* clean (110) surface of rutile-phase GeO₂ following HBr adsorption to a coverage of 8.4 molecules/nm², cell area 1.07 nm²: HSE06//r2SCAN+rVV10 (remark: a rebuilt layer, which a real surface needn't reach; sensitive to the slab's thickness) HOMO level of the slab's upper half relative to vacuum -7.75 eV, vacuum-referenced CBM projected on the upper half of the slab -3.56 eV
* cubic Y₂O₃ (Ia3̄, #206), copper replacing yttrium (Cu_Y), Y site with O coordination number 6 and average bond distance 2.28 Å, supercell moment 2 μB for charge 0, 1 μB for charge -1, metastable atomic arrangement for charge 0: DD-r2SCAN (remark: the host also self-traps holes; such values missed their lab check) E_em^vert (h⁺ capture, initial q = -1) 0.73 eV, vertical excitation energy from the VBM to the defect level, initial charge state 0 3.28 eV
* Si-Br bond cleavage in Si(SiH₃)₃-Br (cluster model of halogen-etched Si) by aqueous OH⁻, explicit solvation by 2 extra waters, 1 molar etchant, direct channel, not via an adduct: ωB97M-V/SMD//B3LYP-D4 (remark: this method missed its lab check) G_rel of the reactant complex (RC) at 25 °C, with the infinitely separated reactants set to zero 29.8 kJ mol⁻¹, ΔG_PC relative to isolated reactants (T = 25 °C) -97.0 kJ mol⁻¹
* amorphous oxide of In and Zn in the atomic ratio 5:1, O atom (neighbours In at 2.17 Å (which has 6 O), In at 2.19 Å (5 O), In at 2.25 Å (5 O), In at 2.41 Å (6 O); 1.79 Å from the defect) at an O vacancy (charge +2; the missing O was bonded to 4 In; nearest metals In at 2.1 Å, In at 2.2 Å, In at 2.3 Å, In at 2.3 Å and In at 3.4 Å): r2SCAN with half a core hole (remark: such values missed their lab check; a learned potential made the glass; includes a lasting rearrangement of the glass) defect-induced shift of the same atom's O K-edge onset 0.22 eV, change in oxygen K-edge X-ray absorption centroid energy from that of the same atom without the defect -0.61 eV
* 2H-CdSe (P6₃mc) with Cl substituting for 1.39% of the Se, 2.4×10²⁰ cm⁻³, ordered neutral dopants, r2SCAN+rVV10 lattice parameters of the pristine host, spin-orbit coupling neglected: LAK on r2SCAN geometries (remark: the same calculation in HSE06 missed its lab check) Fermi level position above the VBM 2.178 eV, increase in the optical absorption threshold energy 0.799 eV, conduction-electron optical mass m_opt 0.272 m0, ħω_p 1.11 eV
* fluorinated rutile SnO₂(110) (9.3 F/nm²), reaction Sn* + 4 F* + HBr(g) → Sn vacancy + SnF3Br(g) + HF(g) at a top Sn atom (originally bonded to 5 O and 1 F), cell area 1.29 nm²: r2SCAN+rVV10 (remark: this method missed its lab check on which materials etch; sensitive to the slab's thickness) overall ΔE per removed atom 5.34 eV
* amorphous In-Ga oxide (In:Ga = 1:5), O atom (bonded to 1 In and 2 Ga; 3.91 Å from the defect) at interstitial H (charge +1; as a hydroxyl; nearest metals Ga at 2.4 Å, Ga at 2.6 Å, Ga at 2.7 Å, In at 2.8 Å and In at 2.9 Å): r²SCAN (remark: such values missed their lab check; a learned potential made the glass) NQCC C_Q for ¹⁷O 3.95 MHz, EFG asymmetry parameter η 0.29
* cubic BAs (F4̄3m, #216), iron replacing boron (Fe_B), net magnetization 5 μB (q = 0), 4 μB (q = -1): DD-r2SCAN (remark: the spin is unsure; such barriers missed their lab check, and real ones can be far lower) classical activation energy for hole capture at charge -1, from the CC diagram 1.94 eV, Marcus activation energy for hole capture by the defect in charge state -1 2.06 eV
* amorphous Ga-Zn oxide (Ga:Zn = 5:1), Zn atom (bonded to 5 O; 3.35 Å from the defect) at interstitial H (charge -1; as H on metal; nearest metals Ga at 1.5 Å, Ga at 2.7 Å, Ga at 2.8 Å, Ga at 3.2 Å and Zn at 3.4 Å): HSE06 on r2SCAN geometries (remark: such values missed their lab check; a learned potential made the glass; usually not the lowest form at this charge) ⁶⁷Zn quadrupole coupling C_Q (eQV_zz/h) 19.7 MHz
* SiH3Cl adsorbed on Si-terminated NbSi2(10-12) precovered with 9.1 Cl per nm², 1.53 nm² cell: rev-vdW-DF2 (remark: this method missed its lab check on clean surfaces; the surface itself rearranges; the layer rearranges into a lower form than its reference; an adsorbed state may be short-lived; the layer has a lower arrangement that the search missed; the search may have missed a lower arrangement of the layer; may include a further rebuilding of the surface) energy of adsorption (negative = exothermic) -0.29 eV
* polar orthorhombic (Pca21) ZrO2 with Al on 6.25% of the cation sites and Cl on 3.12% of the anion sites, stress-free, one quasi-random Zr30Al2O62Cl2 cell, lowest unconstrained path found for polarization reversal in 32 formula units: r2SCAN+rVV10 volume per cation site at the transition state 33.78 Å^3, calculated band gap E_g (at the transition state) 4.26 eV
* acid attack by aqueous H₃O⁺ on the silicon nitride model cluster Si(NH₂)₂(OH)-NH₂ with hydrolysis of its Si–N bond, explicit solvation by 3 further H2O, 1 mol dm⁻³ etchant, by an associative mechanism: ωB97M-V/SMD//B3LYP-D4 (remark: this method missed its lab check) ΔE_elec of the H-transfer transition state TS2 vs. separated reactants -87.2 kJ mol⁻¹, ΔE_elec of INT2 (adduct) vs. separated reactants -86.5 kJ mol⁻¹, E_rel of TS3 (2 H transfers, electronic energy, zero at isolated reactants) -78.1 kJ mol⁻¹, electronic energy of INT3 (adduct) relative to the separated reactants -171.7 kJ mol⁻¹
* amorphous In-Ga-Zn oxide (In:Ga:Zn = 2:3:1), Ga atom (with a share of the trapped electrons; neighbours O at 1.85, 1.94 and 2.00 Å; nearest metal Ga at 2.47 Å; 0.93 Å from the defect) at an O vacancy (charge 0; the missing O was bonded to 2 Ga and 1 Zn; nearest metals Ga at 0.9 Å, Ga at 2.0 Å, Zn at 2.2 Å, Zn at 2.9 Å and Ga at 3.2 Å): r²SCAN (remark: such values missed their lab check; a learned potential made the glass; includes a lasting rearrangement of the glass) ⁷¹Ga NMR quadrupolar coupling parameter C_Q -22.7 MHz, EFG asymmetry parameter η 0.69
* θ-Al₂O₃, magnesium-magnesium pair (Mg_Al–Mg_Al), charge 0, spin 1, on the Al site with 6 O at a mean 1.93 Å and the Al site with 6 O at a mean 1.93 Å, about Ci symmetry, nucleus: O with 2 Al at 1.82 to 1.96 Å and 1 Mg at 2.13 Å, with the most spin, mean of 2 alike: DD-PBE0 on HSE06 geometries ¹⁷O hyperfine coupling (A_xx + A_yy + A_zz)/3 -29.3 MHz, anisotropic part b of the ¹⁷O hyperfine interaction (A∥ = a_iso + 2b) -64.7 MHz, oxygen-17 quadrupole coupling constant (QCC) -15.0 MHz, Voronoi spin population of the atom 0.863 electrons
* MoP (P6̄m2, #187), vacancy-assisted zirconium migration, replacing molybdenum, with a molybdenum-site vacancy as its partner: RPBE on r2SCAN geometries (remark: the same calculation in r2SCAN missed its lab check; a structure wasn't relaxed in its final electronic state) Q at fixed vacancy concentration 3.81 eV
* LiF(100) slab, ligand transfer F* + Ti(NMe2)4 → NMe2* + TiF(NMe2)3, which hands NMe2 to a top Li atom (originally bonded to 5 F), cell area 1.18 nm²: r2SCAN+rVV10 (remark: this method missed its lab check on barriers; a higher saddle may lie on the way; a lower path may exist; the saddle may be that of another motion) E_a,overall (largest rise from any state to a later one, incl. desorption) 2.28 eV
* a-SiO₂ with 4.1 surface OH sites per nm², band of the rock of CH3 bonded to Si (mixed with the antisymmetric Si-C stretch of CH3 bonded to Si; the 3rd highest in wavenumber of 3 such; one mode per cell) at the reacting site after the step O-H* + SiMe3(OMe) → O-SiMe2(OMe)* + CH4, simulation cell of 1.5 nm²: rev-vdW-DF2 (remark: not checked against measurements; one small patch, and a learned potential made the glass; the product may have lower forms) integrated IR absorption intensity per cell, polarised along the surface normal 6.7 km/mol
* GaP (F-43m) with Cd on 6.25% of the Ga sites (1.5×10²¹ cm⁻³), periodic array of neutral dopants, at the undoped r2SCAN lattice, no spin-orbit coupling: r²SCAN (remark: the same calculation in HSE06 missed its lab check) optical effective mass of holes m*_opt 0.510 m0, ħω_p 2.04 eV
* hydrolysis of the Si-H bond of SiH(GeH₃)(OH)-H (SiGe cluster model) in water, direct reaction in pure water with no adduct, 3 more waters included explicitly, alternative to the lowest route found: DLPNO-CCSD(T)/CBS//B3LYP-D4 plus ωB97M-V/SMD solvation (remark: this method missed its lab check) effective activation Gibbs energy at 25 °C (maximum rise above the lowest preceding minimum, reactants included) 120.5 kJ mol⁻¹
* AlAs (F4̄3m, #216), substitutional Cu on the Al site at the As-core 90° Shockley partial, Burgers vector 1/6⟨112⟩, line along ⟨110⟩, glide plane (111), core structure: glide set, with the double-period reconstruction, one defect per 16.1 Å of line: HSE06 on r2SCAN geometries (remark: the same calculation in r2SCAN missed its lab check in Si; includes the potential of a charged line, which depends on the cell) E_b to the dislocation (E_b > 0 attractive), E_F − E_VBM = 0.77 eV 1.13 eV, E_b to the dislocation (E_b > 0 attractive), E_F − E_VBM = 1.45 eV 1.40 eV
* amorphous In-Ga-Zn oxide (In:Ga:Zn = 2:1:2), O atom (bonded to 4 In; 3.98 Å from the defect) at interstitial H (charge -1; as a hydroxyl; nearest metals In at 2.6 Å, In at 2.7 Å, Ga at 2.7 Å, In at 2.8 Å and In at 3.0 Å): HSE06 on r2SCAN geometries (remark: such values missed their lab check; a learned potential made the glass; it may ionize in a larger cell; metals trap two of the electrons, and in HSE06 such forms are almost never as stable as charge +1; includes a lasting rearrangement of the glass) NQCC C_Q for ¹⁷O -2.61 MHz
* Ge(100)-(2×1), with one H on each dimer atom, etch step (*Ge)2(*GeH)Ge• + CH3F(g) → (*Ge)2(*GeH)GeF + CH3(g) (the dangling bond taking F from CH3F), 1.28 nm² cell: rev-vdW-DF2//r2SCAN+rVV10 (remark: not checked against measurements) adsorption energy of the pre-reaction complex (negative if exothermic) -0.20 eV, reaction energy from separated reactants to separated products 0.21 eV, ΔE (separated reactants → adsorbed products) 0.04 eV, energy required to desorb the volatile reaction product 0.17 eV
* ZnO (P63mc) with Ge on 2.78% of the Zn sites (1.2×10²¹ cm⁻³), periodic array of neutral dopants, at the undoped r2SCAN lattice, a competing form, site symmetry m: r²SCAN (remark: not checked against measurements) energy relative to the preferred configuration with 3m site symmetry 0.27 eV, interatomic distance from Ge averaged over its first nearest neighbors (1NN) 2.120 Å, d_min(Ge–NN) 1.923 Å, maximum nearest-neighbor (NN) distance d_max of Ge 2.686 Å, off-site displacement of the germanium atom 0.21 Å
* fully CH₃-functionalized Si(111), one CH₃ per top-layer atom, F atom (in ClF, which has no bond to the surface; bonded to Cl) of reacted ClF3 (split into ClF (with no bond to the surface), CH3F (with CH3 from the slab, with no bond to the surface) and F (on Si)), θ = 0.87 nm⁻²: r2SCAN on r2SCAN+rVV10 geometries (remark: other products may be lower) Bader atomic charge q(F) in the electronic ground state -0.44 e
* interstitial oxygen just below the rhodium (111) surface, least tightly bound of 8 adsorbed O per cell (14.2 per nm²), incorporated at its most favorable site 2.15 to 4.3 Å into the slab, with the others kept on the surface: rev-vdW-DF2 maximum host-atom displacement induced by all O atoms in the cell 0.35 Å, elastic energy stored in the cell's host lattice by all its oxygen atoms 2.44 eV
* Al(CH₃)₂Cl* → Al(CH₃)₂* + Cl* on NiAl(110) (Al/Ni-terminated) with 1.2 nm⁻² of preadsorbed 1,4-diisopropyl-1,4-diazabutadiene, 1.64 nm² cell, iPr-dad: 1,4-diisopropyl-1,4-diazabutadiene: rev-vdW-DF2 (remark: this method missed its lab check on clean surfaces' barriers; the saddle has no imaginary mode on a rigid slab) energy barrier for the surface reaction from the adsorbed initial state 0.17 eV, transition-state energy referenced to the vapor-phase reactant -1.21 eV
* HfZrO4 (Pc), C on O's site next to Y on Zr's site, polar orthorhombic phase, Hf and Zr in alternate (001) planes, charge +2, at a 4-fold site of O, C1 symmetry, local vibrational mode: the 2nd highest of 2, an asymmetric O-C-O stretch: r²SCAN (remark: its lab check passed, but had no case like this) harmonic vibrational frequency 990 cm⁻¹, harmonic vibrational wavenumber after ¹²C → ¹³C isotopic substitution of the defect's C 965 cm⁻¹
* (111) MgO/ZnO superlattice in the rock-salt structure, repeat unit of 2 + 2 cation layers, cell fully relaxed in R3̄m, pseudocubic a, b, c from shortest to longest: DFT-LDA (remark: the same calculation in PBEsol on the r2SCAN+rVV10 structure missed its lab check) optical dielectric constant along the a axis 3.99, ε_∞ (E ∥ b) 3.99, high-frequency dielectric constant along c 3.99
* Mo(110) with no preadsorbed species, band of the symmetric Mo-C stretch of CH2 bonded to three Mo (mixed with the rock of CH2 bonded to three Mo; 2 modes per cell) at the reacting site after the step Me* → CH2* + H* (earlier: Me is adsorbed alone), simulation cell of 1.1 nm²: r2SCAN+rVV10 (remark: the product may have lower forms) mean internuclear distance r of the bonds taking part in the stretch 2.215 Å, Cartesian IFC between the bonded atoms in the bond direction 5.3 eV/Å², contribution of the assigned motion to the band 48 %
* regular Si-O bond near the HfSiO₄/Si(001) interface, 0.1 Å into the Si from interface 1, the upper (001) face of Si against HfSiO4, total charge 0, reaction: Si-O + HF → Si-F + H-O: HISS (remark: one path at one site in one model; an end point may not be fully relaxed; not checked against measurements) reaction energy 1.59 eV
* oxidation of the Ge–H bond in the SiGe cluster model Ge(SiH₃)₂(OH)–H by HO₂⁻ in water, single-step oxidation in 1 M etchant, 3 extra water molecules treated explicitly: LC-ωPBE-D3(BJ)/SMD//B3LYP-D4 (remark: this method missed its lab check; ωB97M-V's barriers for Ge and SiGe are far above those from measured etch rates) effective activation Gibbs energy at 25 °C (maximum rise above the lowest preceding minimum, reactants included) 138.7 kJ mol⁻¹, decadic logarithm of the Eyring–Polanyi rate per bond in s⁻¹ at 25 °C with etchant at 1 mol dm⁻³ -11.5
* gas-phase ligand exchange between TaH(CH₃)₂Cl₂ and BH₃ to form TaH₂(CH₃)Cl₂ and BH₂CH₃: CCSD(T)//ωB97X-D3(BJ) (remark: not checked against measurements; its basis overbinds saddles with such heavy atoms, so the barrier is probably too low) enthalpy of the singlet transition state for step 2 of 2 relative to the separated reactants at 298 K -111.7 kJ mol⁻¹